Calculated properties

Formula; Symmetry; System; Method; Result
tetragonal Au2RhZn3; P4/mmm, #123; on the lattice of RhNi2Zn3; r²SCAN; resistivity times mean free path, ρλ (along c) 9.930 10⁻¹⁶ Ω m²
monoclinic AgAu2ClSe3Te; Cm, #8; -; LDA; formation energy 0.05 eV/atom